DFT results

Crystal; Space group; Case; Theory; Remark; Result
alpha-Al₂O₃; -; Na_Al center, charge -1, spin 1/2, about C1 symmetry, nucleus: O with 4 Al at 1.87 to 2.04 Å, 2.18 Å from the atom with the most spin; r2SCAN on HSE06 geometries; -; "CQ(¹⁷O) -4.57 MHz; Voronoi spin population of the atom 0.267 electrons"
m-ZrO₂; -; Pt_Zr center, charge -1, spin 1/2, about C1 symmetry, nucleus: O with 2 Zr at 1.99 to 2.07 Å and 1 Pt at 2.28 Å, 2.28 Å from the atom with the most spin; r2SCAN on HSE06 geometries; this charge is never the stable one; "CQ(¹⁷O) -3.03 MHz; Voronoi spin population of the atom 0.127 electrons"
alpha-quartz GeO₂; P3₁21; Al_Ge–V_O, charge 0, spin 1/2, about C1 symmetry, nucleus: O with 2 Ge at 1.74 Å, 4.43 Å from the atom with the most spin; r2SCAN on HSE06 geometries; -; "CQ(¹⁷O) -7.39 MHz; Voronoi spin population of the atom 0.007 electrons"
MgO; Fm-3m; B on Mg's site next to a vacancy of Mg, charge 0, spin 1/2, about Cs symmetry, nucleus: O with 6 Mg at 2.08 to 2.14 Å, 2.95 Å from the atom with the most spin, mean of 2 alike; r2SCAN on HSE06 geometries; HSE06, which gave the structure, may spread the hole too far; "CQ(¹⁷O) -0.84 MHz; Voronoi spin population of the atom 0.040 electrons"
zircon-type HfSiO₄; -; Ti_Hf center, charge -1, spin 1/2, about D2d symmetry, nucleus: O with 1 Si at 1.63 Å and 2 Hf at 2.11 to 2.25 Å, 4.35 Å from the atom with the most spin, mean of 8 alike; DD-PBE0 on HSE06 geometries; the sign means little, as η is near 1; CQ(¹⁷O) -2.84 MHz
monoclinic HfO₂; P2₁/c; Rh_Hf center, charge -2, spin 1/2, about C1 symmetry, nucleus: O with 3 Hf at 2.08 to 2.14 Å, 2.54 Å from the atom with the most spin; PBEsol on HSE06 geometries; the sign means little, as η is near 1; CQ(¹⁷O) -0.59 MHz
bixbyite In₂O₃; Ia3̄; Ru_In center, charge +1, spin 1, on the In site with 6 O at a mean 2.18 Å, about Ci symmetry, nucleus: O with 1 Ru at 1.97 Å and 3 In at 2.22 to 2.30 Å, 1.97 Å from the atom with the most spin, mean of 2 alike; r2SCAN on HSE06 geometries; -; "CQ(¹⁷O) -2.88 MHz; Voronoi spin population of the atom 0.112 electrons"
α-quartz SiO₂; -; P_Si–Zr_Si, charge 0, spin 1/2, about C1 symmetry, nucleus: O with 1 P at 1.60 Å and 1 Si at 1.63 Å, 1.6 Å from the atom with the most spin; r2SCAN on HSE06 geometries; this charge is never the stable one; "CQ(¹⁷O) -7.10 MHz; Voronoi spin population of the atom 0.034 electrons"
hexagonal La₂O₃; P3̄m1; vanadium-for-lanthanum substitution, charge 0, spin 1, about C3v symmetry, nucleus: O with 1 V at 1.91 Å and 3 La at 2.51 to 2.57 Å, 1.91 Å from the atom with the most spin, mean of 3 alike; r2SCAN on HSE06 geometries; -; "CQ(¹⁷O) 1.25 MHz; Voronoi spin population of the atom 0.017 electrons"